The C_O–In_Hf pair in monoclinic hafnium oxide (charge 0, at a 3-fold site of O, C1 symmetry, local vibrational mode: the only one, mainly a stretch of O-C) was studied in r2SCAN (remark: its lab check passed, but had no case like this), where its ¹²C→¹³C isotope shift of the harmonic frequency for the defect's C atom equals -20.2 1/cm and its ¹⁶O → ¹⁸O isotope shift of the harmonic frequency for an O atom 1.46 Å from the defect C atom equals -18.1 1/cm.

Within PBEsol (partly with r2SCAN force constants) + T-matrix and Boltzmann transport, Mg_In in wurtzite indium nitride (charge state -1, free-carrier scattering neglected, defect concentration 1 × 10²⁰ cm⁻³, directionally averaged) (remark: the same calculation in r2SCAN missed its lab check on dopants that give free carriers; the defect's scattering is probably a little low; the host's gap nearly or wholly closes in this functional) is found to have a lattice thermal conductivity κ_L at 300 K for a boundary mean free path of 20 nm of 9.67 W m⁻¹ K⁻¹, a lattice thermal conductivity κ_L at 300 K for a boundary mean free path of 100 nm of 21.4 W m⁻¹ K⁻¹ and a lattice thermal conductivity κ_L at 300 K for a boundary mean free path of 1000 nm of 41.6 W m⁻¹ K⁻¹.

an Al(CH3)Br2 adsorbate on γ-phase TiAl(110) with Al termination was studied in rev-vdW-DF2 (remark: some starts fell apart, so it may be short-lived), where its shortest adsorbate-to-substrate Al–Ti bond distance equals 2.80 Å, its minimum Al-Al bond length between adsorbate and surface equals 2.93 Å, its shortest adsorbate-to-substrate Br–Al bond distance equals 2.50 Å, its length of the longest Al-Br bond within the adsorbed species equals 2.62 Å, its adsorbate Al–C bond length equals 1.98 Å and its adsorbate C–H bond length equals 1.10 Å.

Within HSE06 on r2SCAN geometries, an O atom (bonded to 1 In and 2 Ga; 2.97 Å from the defect) (the lower in coupling of 2 such) at an O vacancy holding one H (charge +1; as H on metal; the missing O was bonded to 2 In and 1 Ga; nearest metals Ga at 1.8 Å, In at 2.2 Å, In at 3.0 Å, Ga at 3.7 Å and Ga at 3.7 Å) in am-InGaZnO4 (remark: such values missed their lab check; a learned potential made the glass) is found to have an oxygen-17 quadrupolar coupling C_Q of 5.27 MHz.

the reaction Ti(HN(CH3)2)N* → TiN* + HN(CH3)2* on N/Ti-terminated TiN(100) was studied in r2SCAN+rVV10//rev-vdW-DF2 (remark: the same calculation in rev-vdW-DF2 missed its lab check), where its activation barrier relative to the adsorbed reactant equals 0.66 eV.

Within ωB97M-V without VV10//ωB97X-D3(BJ), gaseous Al(NEt2)3 (name: tris(diethylamido)aluminium) is found to have a permanent dipole moment (PDM) of 0.26 D.

Within HSE06 on r2SCAN+rVV10 geometries, Ge-substituted Pbca ZrO2 (antipolar orthorhombic), Ge/(all cations) = 6.25% (fully relaxed, single Zr30Ge2O64 SQS) (remark: not checked against measurements) is found to have a computed bandgap (counting any defect levels) of 5.0 eV.

the gas-phase reaction HfF4(NH2Me) → HfF4 + MeNH2 was studied in r2SCAN-D4//PBE0-D3(BJ) (remark: not checked against measurements), where its bond dissociation enthalpy (BDE) at 298 K equals 108.8 kJ mol⁻¹.

The Ga_Al–V_Al pair in corundum (alumina) (charge state -3) was studied in r2SCAN (remark: such values missed their lab check, which had only other elements), where its initial-state Al 2p BE shift vs. pristine bulk (one atom, 0.9 Å from defect center) equals -1.04 eV, its initial-state Al 2p BE shift vs. pristine bulk (one atom, 3.8 Å from defect center) equals -1.70 eV and its initial-state Al 2p BE shift vs. pristine bulk (one atom, 5.0 Å from defect center) equals -1.62 eV.

Within PBE0-D3(BJ)//ωB97X-D3(BJ), the gas-phase dissociative ionization e⁻ + SiF3(dmp) → SiF3 + dmp⁺ (rearranged) + 2 e⁻ (dmp: 3-dimethylaminopropyl) (remark: not checked against measurements) is found to have a thermochemical onset at 0 K of 9.26 eV.

monoclinic (P21/c) ZrO2 with Lu on 18.8% of the cation sites and compensating vacancies on 4.69% of the O sites (stress-free, one quasi-random Zr26Lu6O61 cell) was studied in r2SCAN (remark: not checked against measurements; the monoclinic phase is strongly distorted), where its computed bandgap (counting any defect levels) equals 4.1 eV.

an isolated pair of neutral Fe and Ni atoms (lowest electronic state found, relative to the separate atoms) was studied in scalar-relativistic PBE0 (remark: not checked against measurements), where its interaction energy ΔE_int at 1.2 Å equals 23.96 eV, its interaction energy ΔE_int at 1.3 Å equals 14.46 eV, its interaction energy ΔE_int at 1.4 Å equals 8.199 eV, its interaction energy ΔE_int at 1.5 Å equals 4.254 eV, its interaction energy ΔE_int at 1.6 Å equals 1.867 eV and its interaction energy ΔE_int at 1.8 Å equals -0.342 eV.

An O atom (bonded to 4 In; 3.32 Å from the defect) at an O vacancy (charge +2; the missing O was bonded to 1 In and 2 Zn; nearest metals In at 2.4 Å, Zn at 2.4 Å, Zn at 2.7 Å, In at 3.6 Å and In at 3.7 Å) in indium zinc oxide (amorphous, 5 In per 1 Zn) was studied in r2SCAN (remark: not checked against measurements; a learned potential made the glass; without the cell's charged background, about 0.2 eV higher per unit of positive charge; with the core hole its sign may differ), where its initial-state ΔBE(O 1s) vs. the O mean in the defect-free film equals 0.31 eV and its initial-state O 1s core-level binding energy shift relative to the same atom in the defect-free structure equals -0.07 eV.

gaseous MoO2(OMe)⁺ (singlet, cation of: methoxodioxomolybdenum) was studied in ωB97X-D3(BJ), where its ZPVE equals 1.329 eV, its min. harmonic vib. freq. equals 33 1/cm and its maximum harmonic wavenumber ν̃_max equals 3203 1/cm.

the isolated neutral Hf–W diatomic system (pair energy minus the sum of the isolated-atom energies, lowest state found) was studied in scalar-relativistic ωB97M-V (remark: not checked against measurements), where its interaction energy ΔE_int at 0.4 Å equals 10118.7 eV, its interaction energy ΔE_int at 0.45 Å equals 7052.5 eV, its interaction energy ΔE_int at 0.5 Å equals 4960.4 eV, its interaction energy ΔE_int at 0.6 Å equals 2518.7 eV, its interaction energy ΔE_int at 0.7 Å equals 1345.5 eV and its interaction energy ΔE_int at 0.8 Å equals 755.7 eV.

An ordered monolayer of the carboxylic acid C13H23F3O2 (R-COOH → RCOO* + H*, R = 12,12,12-trifluorododecyl, H* on a surface anion) on pristine (111) face of Cu2O (molecules packed at 2.15 per nm², 2 to a cell) was studied in rev-vdW-DF2 (remark: this kind of calculation missed its lab check; a non-stoichiometric surface may be more stable; protons moved, so the layer isn't quite the equation's product; includes a rearrangement of the surface), where its adlayer thickness from the outermost atom of the uncoated surface to that of the adsorbates, disregarding hydrogen equals 9.7 Å.

Bis(ethylcyclopentadienyl)ruthenium adsorbed on a full inhibitor layer of pivalic acid (bound by tBuCOOH + OH* → C5H9O2* + H2O; 2.8 per nm²) on amorphous SiO2 with 4.1 OH/nm² (1.45 nm² of surface per supercell) was studied in optB88-vdW//r2SCAN+rVV10 (remark: not checked against measurements; one patch of a glass that a learned potential made; the slab has a lower form), where its ΔE_ads for the molecularly adsorbed state (negative = stable) equals -0.95 eV.

The reaction B-N + HF → B-F + H-N of one molecule with one B-N bond in amorphous sp²-BN (attack on the B of an BN3 unit at one 1.46 Å bond chosen for a low saddle point, leaving N shared by 3 B at 95° and 139° to that bond) was studied in PBE0-D3(BJ) on r2SCAN+rVV10 geometries (remark: the same calculation in r2SCAN+rVV10 missed its lab check on reaction energies; the glass is a bond-switching model; other bonds change too), where its ΔE_r with respect to the isolated gas molecule and the empty glass host (exothermic if < 0) equals -2.27 eV.

FeB-type hafnium monosilicide ((100) single crystal, transport along [010], fully diffuse surface scattering (p = 0)) was studied in r2SCAN + a Boltzmann size-effect model (remark: not checked against measurements; its bulk resistivity comes from a calculation that missed its lab check), where its thin-film resistivity at 295 K and 5 nm thickness equals 44.4 μΩ cm, its thin-film resistivity at 295 K and 10 nm thickness equals 31.7 μΩ cm and its thin-film resistivity at 295 K and 20 nm thickness equals 24.5 μΩ cm.

a single Au adatom on Al(111) was studied in PBEsol (remark: the same calculation in r2SCAN+rVV10 missed its lab check on metal adatoms), where its adatom binding energy relative to the free atom (negative = bound) equals -3.773 eV.

Within DD-RSH-CAM, W_Mg in rutile magnesium fluoride is found to have a nearest-neighbour W–F distance, charge state +1 of 2.04 Å, an off-centre displacement of the W atom at charge +1 of 0.00 Å, a nearest-neighbour W–F distance, charge state 0 of 2.07 Å, an off-centre displacement of the W atom at charge 0 of 0.00 Å, a nearest-neighbour W–F distance, charge state -2 of 2.02 Å and an off-centre displacement of the W atom at charge -2 of 0.81 Å.

A surface Mo atom (bonded to 2 O and 10 Mo, and to C of the adsorbate; 1.1 Å below the adsorbate-free surface's top heavy atom) beside reacted AlMe2Cl (split into CH3AlCl (on Mo and O) and CH3 (on Mo)) on p(2×1)-O/Mo(110) (0.5 ML, threefold hollow) (at a coverage of 0.89/nm²) was studied in r2SCAN on r2SCAN+rVV10 geometries (remark: other products may be lower), where its Mo Bader charge (ground state) equals 0.75 e and its atoms-in-molecules (AIM) charge on Mo with the core vacancy present and its charge counted equals 0.28 e.

Within RPA@PBEsol//r2SCAN+rVV10, HF/Si(111):OH, with each top-layer Si bonded to a single OH (molecular adsorption, coverage 0.87 nm⁻²) (remark: not checked against measurements; an idealized termination) is found to have an adsorption energy (negative if bound) of -0.58 eV.

Within HSE06, an O atom (bonded to 3 Al at 1.78 to 1.81 Å; 5.2 Å into the amorphous Al2SiO5 from the interface at the N face (000-1) of GaN) in a stack of Al2SiO5/GaN(0001) stack (remark: one small model of the interface) is found to have a ground-state IAO charge of O of -0.92 e.

The etch step *OH + *OH → *O + H2O(g) (H2O forming from OH and a neighbouring OH; once the site has reacted with 2 HF) on MgO(100) (clean surface) (simulation box with 1.41 nm² in-plane area) was studied in HSE06-D3(BJ)//r2SCAN+rVV10 (remark: not checked against measurements; may include halogens' moves to other cations; other bonds change too; the initial surface may have a lower form), where its reaction energy (to the separated products, at the best site found) equals 0.89 eV.

Within r2SCAN + T-matrix and Boltzmann transport, Si_Sn in rutile tin dioxide (space group #136) (neutral defects, 1 × 10²⁰ cm⁻³, directionally averaged) (remark: this method missed its lab check) is found to have a lattice thermal conductivity suppression (1 − κ_L/κ_L,0) at 300 K of 19 % and an additional thermal resistivity at 300 K of 4.9 m K/kW.

Within ωB97M-V//r2SCAN+rVV10, PH3 on Si0.5Ge0.5(100) whose Si–Ge dimers carry OH on Si and H on Ge, alternating sides along the row (molecular adsorption, coverage 0.82 nm⁻²) (remark: not checked against measurements; one random arrangement of the alloy) is found to have an adsorption energy (negative if bound) of -0.32 eV.

H at an interstitial site in amorphous In-Ga-Zn oxide (In:Ga:Zn = 3:1:1 at. ratio) (sample mean) was studied in HSE06 (relaxed in HSE06) (remark: a learned potential made the glass; not checked against measurements; the RPA puts such levels lower in energy; some of its traps are shallow in r2SCAN, and may ionise in a larger cell), where its energy separation E_C − E_T for the +1/-1 transition between the lowest-energy sites of the two charge states equals -0.71 eV.

Within HISS + transition-state theory with a kT/h prefactor, a Si dangling bond (backed by two Si and one Ge, a centre of the Pb family) near the interface of SiO2 on Si0.75Ge0.25(001) strained to the silicon lattice (0.9 Å into the Si0.75Ge0.25 from interface 1, total charge 0, reaction: Si-Cl + H2O → Si-OH + HCl) (remark: one path at one site in one model; not checked against measurements) is found to have a log10(k_f/s⁻¹) with zero-point energy correction at 125 °C of 4.2, a log10(k_f/s⁻¹) with zero-point energy correction at 400 °C of 8.0, a log10 of the backward rate constant in s⁻¹, including ZPE correction, at 125 °C of 8.5 and a log10 of the backward rate constant in s⁻¹, including ZPE correction, at 400 °C of 10.5.

the gas-phase reaction [Sn(NEt2)2]2 → 2 Sn(NEt2)2 was studied in ωB97M(2)//PBE0-D3(BJ) (remark: not checked against measurements), where its dissociation enthalpy (T = 298 K) equals 132.6 kJ mol⁻¹.

CNH* → CN* + H* on Cu(111) was studied in optB88-vdW//rev-vdW-DF2 (remark: not checked against measurements), where its reaction energy for separately adsorbed reactants and products equals -0.19 eV.

Within r2SCAN+rVV10//rev-vdW-DF2, the reaction CCHCHCCHC* → CCHCHC* + CHC* on Co(0001) (remark: the same calculation in rev-vdW-DF2 missed its lab check; its magnetic state may differ from rev-vdW-DF2's; the saddle has no imaginary mode on a rigid slab; the barrier may be too low, as DFT didn't follow the whole path) is found to have an activation barrier relative to the adsorbed reactant of 0.97 eV.